CoN₄TaZn₃ in P4̄2m, tetragonal by r²SCAN => magnetic moment 0.00 μB per atom
Ba₂CrS₄ in Pnma, orthorhombic, double counting: following, bands: r2scan, kelvin: 600 by r²SCAN+DMFT at 600 K, paramagnetic => paramagnet's largest lasting local moment along one axis by DMFT 1.94 μB